Relaxed structures from a DFT study of AlI3 adsorbed on Al-terminated Al3Ti(110) precovered with 3.6 CH3CH(CH3)O per nm²

They can include metastable forms and reference structures, such as a clean host or a free molecule. Learned potentials proposed many of the starting structures, and made any amorphous part.

A slab (Al67C15H35I3O5Ti18), relaxed in rev-vdW-DF2 with the first 48 atoms held:
143
Lattice="10.842 0 0 -2.7105 12.9145 0 0 0 27.5" pbc="T T F"
Al 1.355 2.152 6
Al 4.066 2.152 6
Al 6.776 2.152 6
Al 9.487 2.152 6
Al -1.355 6.457 6
Al 1.355 6.457 6
Al 4.066 6.457 6
Al 6.776 6.457 6
Al -1.355 10.762 6
Al 1.355 10.762 6
Al 4.066 10.762 6
Al 6.776 10.762 6
Al 0 0 7.355
Ti 2.711 0 7.355
Al 5.421 0 7.355
Ti 8.132 0 7.355
Ti 0 4.305 7.355
Al 2.71 4.305 7.355
Ti 5.421 4.305 7.355
Al 8.132 4.305 7.355
Al 0 8.61 7.355
Ti 2.711 8.61 7.355
Al 5.421 8.61 7.355
Ti 8.131 8.61 7.355
Al 1.355 2.152 8.71
Al 4.066 2.152 8.71
Al 6.776 2.152 8.71
Al 9.487 2.152 8.71
Al -1.355 6.457 8.71
Al 1.355 6.457 8.71
Al 4.066 6.457 8.71
Al 6.776 6.457 8.71
Al -1.355 10.762 8.71
Al 1.355 10.762 8.71
Al 4.066 10.762 8.71
Al 6.776 10.762 8.71
Ti 0 0 10.066
Al 2.711 0 10.066
Ti 5.421 0 10.066
Al 8.132 0 10.066
Al 0 4.305 10.066
Ti 2.71 4.305 10.066
Al 5.421 4.305 10.066
Ti 8.132 4.305 10.066
Ti 0 8.61 10.066
Al 2.711 8.61 10.066
Ti 5.421 8.61 10.066
Al 8.131 8.61 10.066
Al 1.339 2.144 11.408
Al 6.781 2.142 11.399
Al 9.499 2.145 11.422
Al 4.049 2.152 11.384
Al 6.795 6.447 11.373
Al -1.342 6.457 11.417
Al 1.349 6.468 11.38
Al 4.075 6.455 11.408
Al -1.335 10.763 11.372
Al 4.043 10.765 11.387
Al 1.346 10.781 11.47
Al 6.778 10.753 11.474
Ti 0.007 4.314 12.69
Ti 2.705 8.578 12.71
Ti 8.137 8.58 12.745
Ti 5.44 4.298 12.826
Al 0.002 8.588 12.842
Ti -0.012 12.909 12.803
Ti 5.41 12.899 12.753
Al 2.703 12.91 12.901
Al 8.109 12.892 12.907
Al 2.706 4.334 12.977
Al 8.168 4.291 12.96
Al 5.409 8.631 13.01
Al -1.501 10.672 13.944
Al 6.801 2.09 14.043
Al 4.078 2.159 14.017
Al 6.82 6.502 14.007
Al 1.412 2.149 14.055
Al 9.423 2.069 14.094
Al 1.371 6.453 14.066
Al 4.047 6.499 14.131
Al 4.126 10.831 14.053
Al 9.477 6.444 14.184
Al 1.49 10.605 14.244
Al 6.732 10.718 14.438
O -0.067 11.326 14.996
O 0.002 2.359 15.296
O 0.078 6.474 15.447
Al 5.603 4.339 15.486
O 2.88 10.757 15.496
H 0.957 0.344 16.024
H -0.739 8.98 16.024
O 6.486 10.688 16.197
H 3.19 0.859 16.293
H -2.447 11.662 16.32
C -0.255 11.773 16.409
H 1.764 12.567 16.398
H -0.409 3.987 16.499
H 1.32 7.687 16.528
H 6.454 8.066 16.553
C -1.635 12.336 16.603
H 4.663 12.38 16.601
C -0.09 2.944 16.654
H 2.028 3.456 16.718
C 0.331 7.225 16.691
H 4.267 9.875 16.712
I 7.809 5.347 16.758
C 0.764 12.818 16.75
H 8.71 2.24 16.932
I 3.903 6.13 16.904
C -0.714 8.296 16.884
C 3.448 10.591 16.862
H 9.132 7.844 16.985
H 8.176 9.832 17.007
H -0.117 10.862 17.007
C 1.273 2.918 17.315
C 7.115 9.995 17.271
C 9.69 2.19 17.432
I 5.44 2.522 17.392
H 1.999 9.088 17.448
C 4.021 11.906 17.357
H 1.624 1.894 17.487
C 6.48 8.637 17.491
H 9.964 1.132 17.554
H 1.141 5.498 17.713
H -1.753 12.577 17.67
H 3.238 12.608 17.658
H 3.507 0.053 17.841
H -0.506 8.865 17.803
C 2.456 10.002 17.841
C 0.416 6.298 17.888
H 5.449 8.74 17.86
H -0.565 5.863 18.128
H 1.673 10.718 18.122
H 7.039 8.05 18.237
H 4.647 11.711 18.237
H 1.214 3.413 18.296
H 9.568 2.641 18.428
H 7.169 11.878 18.4
C 7.074 10.801 18.58
H 0.759 6.875 18.762
H 2.999 9.729 18.76
H 6.132 10.629 19.121
H 7.894 10.481 19.243

A slab (Al67C15H35I3O5Ti18), relaxed in rev-vdW-DF2 with the first 48 atoms held:
143
Lattice="10.842 0 0 -2.7105 12.9145 0 0 0 27.5" pbc="T T F"
Al 1.355 2.152 6
Al 4.066 2.152 6
Al 6.776 2.152 6
Al 9.487 2.152 6
Al -1.355 6.457 6
Al 1.355 6.457 6
Al 4.066 6.457 6
Al 6.776 6.457 6
Al -1.355 10.762 6
Al 1.355 10.762 6
Al 4.066 10.762 6
Al 6.776 10.762 6
Al 0 0 7.355
Ti 2.711 0 7.355
Al 5.421 0 7.355
Ti 8.132 0 7.355
Ti 0 4.305 7.355
Al 2.71 4.305 7.355
Ti 5.421 4.305 7.355
Al 8.132 4.305 7.355
Al 0 8.61 7.355
Ti 2.711 8.61 7.355
Al 5.421 8.61 7.355
Ti 8.131 8.61 7.355
Al 1.355 2.152 8.71
Al 4.066 2.152 8.71
Al 6.776 2.152 8.71
Al 9.487 2.152 8.71
Al -1.355 6.457 8.71
Al 1.355 6.457 8.71
Al 4.066 6.457 8.71
Al 6.776 6.457 8.71
Al -1.355 10.762 8.71
Al 1.355 10.762 8.71
Al 4.066 10.762 8.71
Al 6.776 10.762 8.71
Ti 0 0 10.066
Al 2.711 0 10.066
Ti 5.421 0 10.066
Al 8.132 0 10.066
Al 0 4.305 10.066
Ti 2.71 4.305 10.066
Al 5.421 4.305 10.066
Ti 8.132 4.305 10.066
Ti 0 8.61 10.066
Al 2.711 8.61 10.066
Ti 5.421 8.61 10.066
Al 8.131 8.61 10.066
Al 1.344 2.146 11.401
Al 6.776 2.138 11.423
Al 9.496 2.142 11.394
Al 4.057 2.153 11.37
Al 4.056 6.447 11.355
Al -1.355 6.464 11.401
Al 1.343 6.459 11.405
Al 6.779 6.455 11.41
Al 4.07 10.741 11.421
Al 1.337 10.761 11.393
Al -1.347 10.772 11.475
Al 6.785 10.756 11.467
Ti 2.728 0.016 12.743
Ti -0.004 4.317 12.689
Ti 2.7 8.565 12.726
Ti 8.13 8.604 12.748
Ti 5.422 12.888 12.744
Ti 5.42 4.309 12.829
Al -0.009 8.575 12.838
Al 2.677 4.296 12.938
Al 5.415 8.544 12.884
Al -2.709 12.907 12.861
Al 5.441 0.01 13.01
Al 8.152 4.304 13.036
Al 4.07 2.15 13.971
Al 4.011 6.45 13.964
Al 1.465 10.649 13.985
Al 1.429 2.119 14.061
Al 6.813 2.09 14.148
Al 9.479 2.109 14.055
Al 1.362 6.43 14.138
Al -1.343 6.484 14.139
Al 6.823 6.507 14.126
Al 4.036 10.732 14.134
Al -1.516 10.682 14.28
Al 6.675 10.618 14.398
O 0.093 11.075 15.18
O 0.061 2.275 15.335
Al 5.348 4.32 15.478
O 0.021 6.46 15.505
O 5.188 10.401 15.596
O 8.034 10.97 15.675
H 9.466 0.48 15.976
H 4.582 7.748 15.986
H -0.646 9.03 16.029
H 2.317 0.51 16.245
H 8.955 3.967 16.229
H 4.076 0.332 16.348
H 0.573 4.055 16.261
H 3.172 8.768 16.314
C 0.08 3.115 16.556
H 2.398 11.044 16.632
C 0.287 11.408 16.607
C 4.156 8.467 16.698
C 0.186 7.188 16.777
H 1.223 7.57 16.752
H 9.01 7.957 16.805
H 5.797 12.157 16.772
H -2.015 12.517 16.794
C 6.723 12.723 16.84
C 0.414 12.898 16.767
C -0.799 8.329 16.855
C 5.082 9.645 16.862
C 7.96 11.848 16.866
I 6.186 2.055 16.983
C 9.498 3.369 16.976
I 6.96 6.099 16.984
H 6.097 9.25 17.042
H 8.965 2.424 17.12
I 3.327 4.92 17.067
H 1.429 9.612 17.067
H -0.607 11.033 17.104
C 1.498 10.701 17.16
H 1.92 2.279 17.354
C 0.879 2.439 17.652
H 4.035 7.941 17.655
H 4.053 11.396 17.69
H 3.101 0.257 17.834
H 9.395 0.417 17.755
H -0.676 8.854 17.812
H 0.424 1.484 17.947
H 9.462 3.912 17.928
H 0.676 5.403 17.932
C 0.027 6.283 17.986
C 4.65 10.542 18.034
H -1.02 5.97 18.096
H 7.354 10.193 18.157
H 1.615 10.955 18.224
C 8.061 11.029 18.153
H -1.786 10.601 18.318
H 0.895 3.094 18.537
H 5.495 10.948 18.598
H 4.033 9.961 18.735
H 0.311 6.851 18.886
H 7.839 11.678 19.014

A slab (Al67C15H35I3O5Ti18), relaxed in rev-vdW-DF2 with the first 48 atoms held:
143
Lattice="10.842 0 0 -2.7105 12.9145 0 0 0 27.5" pbc="T T F"
Al 1.355 2.152 6
Al 4.066 2.152 6
Al 6.776 2.152 6
Al 9.487 2.152 6
Al -1.355 6.457 6
Al 1.355 6.457 6
Al 4.066 6.457 6
Al 6.776 6.457 6
Al -1.355 10.762 6
Al 1.355 10.762 6
Al 4.066 10.762 6
Al 6.776 10.762 6
Al 0 0 7.355
Ti 2.711 0 7.355
Al 5.421 0 7.355
Ti 8.132 0 7.355
Ti 0 4.305 7.355
Al 2.71 4.305 7.355
Ti 5.421 4.305 7.355
Al 8.132 4.305 7.355
Al 0 8.61 7.355
Ti 2.711 8.61 7.355
Al 5.421 8.61 7.355
Ti 8.131 8.61 7.355
Al 1.355 2.152 8.71
Al 4.066 2.152 8.71
Al 6.776 2.152 8.71
Al 9.487 2.152 8.71
Al -1.355 6.457 8.71
Al 1.355 6.457 8.71
Al 4.066 6.457 8.71
Al 6.776 6.457 8.71
Al -1.355 10.762 8.71
Al 1.355 10.762 8.71
Al 4.066 10.762 8.71
Al 6.776 10.762 8.71
Ti 0 0 10.066
Al 2.711 0 10.066
Ti 5.421 0 10.066
Al 8.132 0 10.066
Al 0 4.305 10.066
Ti 2.71 4.305 10.066
Al 5.421 4.305 10.066
Ti 8.132 4.305 10.066
Ti 0 8.61 10.066
Al 2.711 8.61 10.066
Ti 5.421 8.61 10.066
Al 8.131 8.61 10.066
Al 1.354 2.138 11.416
Al 4.067 2.137 11.381
Al 9.51 2.142 11.412
Al 6.799 2.162 11.405
Al 1.339 6.448 11.413
Al 6.785 6.444 11.404
Al -1.341 6.453 11.38
Al 4.047 6.456 11.366
Al -1.337 10.759 11.448
Al 1.356 10.757 11.414
Al 6.769 10.775 11.413
Al 4.076 10.766 11.586
Ti 8.162 0.056 12.723
Ti -0.007 4.29 12.698
Ti 8.138 8.597 12.729
Ti 2.718 0.019 12.752
Ti 5.402 4.32 12.831
Al 5.451 8.509 12.79
Al 0.018 8.579 12.798
Ti 2.738 8.585 12.817
Al 5.422 0.021 12.936
Al 2.667 4.314 12.921
Al 8.138 4.282 13.023
Al 8.133 12.882 12.951
Al 4.03 2.149 13.989
Al 4.019 6.498 13.993
Al 9.42 6.507 13.998
Al 6.7 10.564 14.047
Al 6.794 2.118 14.13
Al 9.503 2.136 14.134
Al 1.379 2.185 14.133
Al 1.391 6.486 14.11
Al 6.798 6.496 14.128
Al -1.431 10.634 14.136
Al 1.547 10.652 14.055
O 0.084 10.856 15.247
O -0.067 6.231 15.255
Al 3.811 9.367 15.272
O 5.428 10.387 15.413
O 0.051 2.162 15.492
Al 5.166 4.365 15.452
H 4.317 12.758 16.081
H 6.557 11.937 16.153
H 0.281 0.275 16.287
H 2.006 12.382 16.33
H 3.147 0.266 16.451
H 8.721 5.082 16.625
H 9.01 7.752 16.593
C 5.777 11.258 16.554
H 8.784 1.158 16.688
C 0.098 1.296 16.677
H -0.617 4.127 16.748
C -0.283 6.242 16.714
C 0.336 11.045 16.692
I 6.218 6.789 16.838
H -0.164 8.375 16.779
I 2.952 4.666 16.863
O 3.184 9.253 16.895
C 4.56 12.077 16.912
C 1.048 12.37 16.867
H 1.011 10.219 16.975
H 2.174 1.821 17.121
C 9.72 5.041 17.085
C -0.862 7.586 17.088
H 3.706 11.419 17.089
I 6.307 2.67 17.15
H 0.714 6.133 17.154
H -1.627 11.786 17.234
H 7.248 9.864 17.285
H -1.48 10.013 17.271
C 9.608 1.355 17.383
C -0.955 10.953 17.474
C 1.205 1.714 17.622
C 6.397 10.442 17.671
H 9.448 2.347 17.826
H 4.721 12.675 17.819
H 1.248 12.579 17.929
H 2.189 7.083 17.958
H 0.963 2.679 18.089
H 5.687 9.735 18.108
H 9.573 0.611 18.193
H 9.582 5 18.177
H -1.018 7.651 18.176
C 3.31 8.893 18.269
H 1.309 0.963 18.421
H 4.279 8.376 18.411
H 6.762 11.111 18.467
H -0.735 10.993 18.553
C 2.208 7.92 18.66
H 1.231 8.425 18.66
H 2.318 10.668 19.044
H 4.092 10.782 19.125
C 3.244 10.097 19.217
H 2.39 7.516 19.668
H 3.222 9.73 20.254

A slab (Al67C15H35I3O5Ti18), relaxed in rev-vdW-DF2 with the first 48 atoms held:
143
Lattice="10.842 0 0 -2.7105 12.9145 0 0 0 27.5" pbc="T T F"
Al 1.355 2.152 6
Al 4.066 2.152 6
Al 6.776 2.152 6
Al 9.487 2.152 6
Al -1.355 6.457 6
Al 1.355 6.457 6
Al 4.066 6.457 6
Al 6.776 6.457 6
Al -1.355 10.762 6
Al 1.355 10.762 6
Al 4.066 10.762 6
Al 6.776 10.762 6
Al 0 0 7.355
Ti 2.711 0 7.355
Al 5.421 0 7.355
Ti 8.132 0 7.355
Ti 0 4.305 7.355
Al 2.71 4.305 7.355
Ti 5.421 4.305 7.355
Al 8.132 4.305 7.355
Al 0 8.61 7.355
Ti 2.711 8.61 7.355
Al 5.421 8.61 7.355
Ti 8.131 8.61 7.355
Al 1.355 2.152 8.71
Al 4.066 2.152 8.71
Al 6.776 2.152 8.71
Al 9.487 2.152 8.71
Al -1.355 6.457 8.71
Al 1.355 6.457 8.71
Al 4.066 6.457 8.71
Al 6.776 6.457 8.71
Al -1.355 10.762 8.71
Al 1.355 10.762 8.71
Al 4.066 10.762 8.71
Al 6.776 10.762 8.71
Ti 0 0 10.066
Al 2.711 0 10.066
Ti 5.421 0 10.066
Al 8.132 0 10.066
Al 0 4.305 10.066
Ti 2.71 4.305 10.066
Al 5.421 4.305 10.066
Ti 8.132 4.305 10.066
Ti 0 8.61 10.066
Al 2.711 8.61 10.066
Ti 5.421 8.61 10.066
Al 8.131 8.61 10.066
Al 4.078 2.139 11.405
Al 6.766 2.144 11.406
Al 1.361 2.151 11.397
Al 9.48 2.154 11.397
Al 1.351 6.435 11.426
Al 4.064 6.437 11.41
Al 6.794 6.453 11.403
Al 9.476 6.453 11.438
Al -1.36 10.784 11.423
Al 1.362 10.761 11.426
Al 4.058 10.765 11.425
Al 6.782 10.787 11.419
Ti 5.42 4.3 12.695
Ti 2.709 8.589 12.711
Ti 8.132 8.627 12.742
Al -0.002 0.032 12.844
Ti 2.707 0.031 12.757
Ti 8.135 0.026 12.757
Ti 0.001 4.267 12.775
Al 2.712 12.908 12.823
Al 2.72 4.286 12.876
Al 8.124 4.294 12.892
Al 0.012 8.619 13.075
Al 5.407 8.631 13.065
Al 6.68 6.378 14.023
Al 1.357 2.129 14.057
Al 4.052 2.145 14.109
Al 6.791 2.145 14.108
Al 9.479 2.123 14.057
Al -1.265 6.379 14.104
Al 1.364 6.423 14.144
Al 4.074 6.429 14.109
Al -1.35 10.822 14.121
Al 6.772 10.808 14.117
Al 1.295 10.877 14.098
Al 4.126 10.868 14.099
O 8.085 6.786 15.207
O 5.422 2.072 15.437
O 2.712 10.638 15.361
O 2.753 6.303 15.475
O 8.126 10.969 15.466
H 10.755 0.055 16.01
H 2.552 8.661 15.999
H 5.515 0.15 16.232
H 2.394 4.453 16.355
H 4.827 4.829 16.493
C 2.668 9.658 16.46
C 8.082 11.99 16.523
C 5.441 1.187 16.613
C 7.888 7.045 16.639
H 8.926 8.936 16.56
H 4.829 9.494 16.574
H 3.272 1.158 16.739
C 2.754 5.452 16.67
H 6.899 7.537 16.708
H 0.533 9.884 16.741
H 5.928 11.901 16.704
H -0.607 12.018 16.729
H 7.59 1.407 16.864
H 7.129 5.032 16.946
H -0.883 7.546 17.014
C 8.96 7.997 17.128
I -0.153 2.834 17.194
C 4.166 5.335 17.214
C 3.97 9.709 17.232
H 8.855 5.239 17.335
H 0.786 6.148 17.254
C 1.462 9.967 17.325
C 6.821 11.794 17.34
C 4.144 1.367 17.379
C 6.663 1.522 17.448
C 7.867 5.721 17.383
H 4.577 6.335 17.435
C -1.501 11.906 17.361
C 1.796 6.052 17.682
H 4.115 10.699 17.692
H 1.53 10.987 17.736
H 4.058 2.396 17.761
H 6.609 2.559 17.817
H 6.814 10.794 17.804
H -1.446 10.947 17.898
H 2.147 7.047 17.995
H 3.958 8.954 18.034
H 4.16 4.752 18.148
H 6.761 12.548 18.139
H -1.49 12.719 18.104
H 4.109 0.682 18.24
H 8.807 8.222 18.195
H 1.398 9.257 18.164
H 6.729 0.852 18.32
H 7.61 5.881 18.442
H 1.731 5.41 18.573
Al 0.019 2.58 19.744
I 2.284 2.866 20.821
I 9.143 1.233 21.001

A slab (Al66C15H35O5Ti18), relaxed in rev-vdW-DF2 with the first 48 atoms held:
139
Lattice="10.842 0 0 -2.7105 12.9145 0 0 0 27.5" pbc="T T F"
Al 1.355 2.152 6
Al 4.066 2.152 6
Al 6.776 2.152 6
Al 9.487 2.152 6
Al -1.355 6.457 6
Al 1.355 6.457 6
Al 4.066 6.457 6
Al 6.776 6.457 6
Al -1.355 10.762 6
Al 1.355 10.762 6
Al 4.066 10.762 6
Al 6.776 10.762 6
Al 0 0 7.355
Ti 2.711 0 7.355
Al 5.421 0 7.355
Ti 8.132 0 7.355
Ti 0 4.305 7.355
Al 2.71 4.305 7.355
Ti 5.421 4.305 7.355
Al 8.132 4.305 7.355
Al 0 8.61 7.355
Ti 2.711 8.61 7.355
Al 5.421 8.61 7.355
Ti 8.131 8.61 7.355
Al 1.355 2.152 8.71
Al 4.066 2.152 8.71
Al 6.776 2.152 8.71
Al 9.487 2.152 8.71
Al -1.355 6.457 8.71
Al 1.355 6.457 8.71
Al 4.066 6.457 8.71
Al 6.776 6.457 8.71
Al -1.355 10.762 8.71
Al 1.355 10.762 8.71
Al 4.066 10.762 8.71
Al 6.776 10.762 8.71
Ti 0 0 10.066
Al 2.711 0 10.066
Ti 5.421 0 10.066
Al 8.132 0 10.066
Al 0 4.305 10.066
Ti 2.71 4.305 10.066
Al 5.421 4.305 10.066
Ti 8.132 4.305 10.066
Ti 0 8.61 10.066
Al 2.711 8.61 10.066
Ti 5.421 8.61 10.066
Al 8.131 8.61 10.066
Al 1.343 2.149 11.406
Al 4.059 2.148 11.403
Al 6.786 2.143 11.428
Al 9.497 2.149 11.394
Al 4.052 6.447 11.383
Al -1.349 6.47 11.399
Al 1.339 6.465 11.4
Al 6.786 6.456 11.406
Al 4.068 10.741 11.429
Al 1.343 10.754 11.416
Al -1.358 10.772 11.469
Al 6.783 10.754 11.466
Ti 2.727 0.003 12.725
Ti -0.003 4.301 12.683
Ti 2.704 8.572 12.733
Ti 5.42 4.315 12.781
Ti 8.126 8.61 12.759
Ti 5.411 12.887 12.753
Al -0.009 8.634 12.863
Al 5.413 8.553 12.865
Al 8.131 12.911 12.875
Al 2.694 4.276 12.983
Al 8.14 4.288 12.979
Al 2.716 12.888 13.004
Al 9.417 2.12 14.036
Al 4.105 2.163 14.034
Al 4.049 6.433 14.008
Al 1.46 2.065 14.057
Al 6.77 2.13 14.081
Al 1.373 6.46 14.073
Al 6.778 6.465 14.054
Al 9.444 6.475 14.072
Al 1.444 10.677 14.089
Al 4.044 10.674 14.152
Al 6.73 10.664 14.344
Al -1.364 10.73 14.365
O 0.036 2.456 15.243
O -0.03 6.485 15.403
O 0.209 10.937 15.506
O 5.27 10.401 15.592
O 8.085 11.044 15.63
H 5.077 7.675 16.048
H 3.902 0.5 16.142
H 9.62 0.72 16.08
H 0.592 4.261 16.078
H 0.362 8.33 16.229
H 8.979 4.098 16.28
H 2.532 12.261 16.287
C 0.156 3.313 16.432
H 3.527 8.467 16.421
H 8.793 7.975 16.543
C 0.032 7.338 16.586
H 5.953 12.276 16.648
H -1.873 12.639 16.582
C 1.585 12.585 16.747
C 4.566 8.338 16.762
C 0.565 11.463 16.836
C 8.107 11.973 16.765
C 6.867 12.845 16.832
H 2.081 2.449 16.946
C 5.279 9.671 16.865
C 9.623 3.586 17.013
H 2.025 6.592 17.031
H 6.344 9.482 17.083
C -1.349 7.452 17.214
H 9.126 2.657 17.327
H 1.85 9.773 17.277
H -0.351 11.891 17.253
C 1.111 2.665 17.422
H 9.085 6.453 17.43
C 1.065 6.761 17.544
H 4.56 7.838 17.744
C 1.025 10.332 17.74
H 3.665 10.868 17.663
H 4.511 0.048 17.76
H 9.509 0.403 17.825
H 0.698 1.728 17.826
H 9.718 4.234 17.897
H -1.767 10.403 17.926
H 0.718 5.803 17.957
H 0.209 9.633 17.951
C 4.655 10.515 17.974
C 8.32 11.187 18.057
H -1.295 8.007 18.163
H 5.253 11.39 18.247
H 1.297 3.35 18.264
H 1.242 7.45 18.383
H 7.39 10.707 18.389
H 1.378 10.741 18.7
H 4.527 9.899 18.878
H -2.19 11.864 18.861
